DFT results

otherwise H-passivated (110) surface of Si, band of the bend of SiH bonded to Si (mixed with the bend of SiH bonded to three Si; one mode per cell) at the reacting site after the step SiH3* → SiH* + H2(g) (at two bonded surface atoms (Si-SiH3 and Si-H)), supercell cross-section 1.3 nm²
functional: rev-vdW-DF2
remark: the product may have lower forms
harmonic wavenumber: 601 cm-1

surface reaction CNH_ads → NH_ads + C_ads on Si-terminated MoSi2(112) in the tetragonal phase
functional: harmonic transition-state theory on r2SCAN+rVV10//rev-vdW-DF2
remark: the same calculation in rev-vdW-DF2 missed its lab check on barriers; the surface itself rearranges; the barrier may be too low, as DFT didn't follow the whole path
log10 of the backward rate constant in s⁻¹ (300 °C, per site at unit coverages): 2.6

amorphous InGaZnO4 with 6.9 OH per nm², reaction O-H* + O-SiH2Cl* → (O)2SiH2* + HCl (later ligand exchange; following O-H* + SiH2Cl2 → O-SiH2Cl* + HCl; the grafted Si is bonded to one O of the surface), 1.16 nm² cell
functional: r2SCAN+rVV10
remark: not checked against measurements; may be largely strain; one patch of a glass that a learned potential made
reaction energy (to the separated products): 0.50 eV
reaction energy (to the adsorbed products, before desorption): 0.01 eV
desorption energy of the gaseous product: 0.49 eV

vacant C site near the SiO2/4H-SiC interface, SiO2 on both polar faces, in 4H-SiC, 1.3 Å from Si-face SiO2/4H-SiC(0001) interface 1, site coordinated by 4 Si
functional: HSE06 hybrid DFT
remark: one site in one model; the defect moves or rebonds away from this site; includes a wider rearrangement of the stack; this method missed its lab check
transition level above valence band of 4H-SiC (+1/0): 1.55 eV
transition level below conduction band of 4H-SiC (+1/0): 1.58 eV
transition level above valence band of amorphous SiO2 (+1/0): 3.72 eV
transition level below conduction band of amorphous SiO2 (+1/0): 3.75 eV

the gas-phase reaction AsH2(tBu) → AsH(tBu) + H
functional: r2SCAN-D4//PBE0-D3(BJ)
bond dissociation enthalpy at 298 K: 301.2 kJ/mol

Ge vacancy near the SiO2/Si0.75Ge0.25(001) interface (Si0.75Ge0.25 strained to Si), 2.1 Å into the Si0.75Ge0.25 from interface 1, at a site bonded to 1 Ge + 3 Si, Fermi level at the VBM of Si0.75Ge0.25, against Ge
functional: r2SCAN meta-GGA
remark: one site in one model; a lower state of another sort isn't counted; not checked against measurements
formation energy (charge -1): 2.40 eV

hexagonal Ru (P6_3/mmc), substitutional nickel atom
functional: r2SCAN meta-GGA
remark: not checked against measurements
solution energy (against bulk Ni): 0.49 eV

gas-phase reaction BiH3 + H2O → BiH2(OH) + H2
functional: ωB97M(2)//PBE0-D3(BJ)
remark: not checked against measurements
reaction enthalpy at 298 K: 23.1 kJ/mol

Si(001)-(2×1) with no spectator adsorbates around the reaction site, reaction Cl* + H* → HCl(g) (recombinative desorption) at neighbouring atoms of two dimers in one row (Ge-Cl and Ge-H), periodic surface cell, 2.36 nm²
functional: r2SCAN+rVV10
remark: a state with two lone dangling bonds may have a lower, spin-polarized form
zero-point correction to the reaction energy (to the separated products): -0.07 eV

dissociation of TeO2Br⁻ into TeO2 and Br⁻ in the gas phase
functional: ωB97M-V//ωB97X-D3(BJ)
remark: not checked against measurements
dissociation energy at 0 K: 1.90 eV

Ti at the bcc Mo Σ5 (210)[001] symmetric tilt GB, solute on the roomiest Mo site, 0.89 nm² of boundary per solute atom
functional: r2SCAN meta-GGA
remark: this method missed its lab check
segregation energy from a substitutional site in bulk Mo (negative if bound): 0.10 eV

electron-induced fragmentation of a free Ni(NH3) molecule into a singly charged nickel cation, neutral NH3 and 2 outgoing electrons
functional: B2GP-PLYP-D3(BJ)//ωB97X-D3(BJ)
remark: not checked against measurements; a ground state's spin is unsure
thermochemical threshold energy at 0 K: 8.31 eV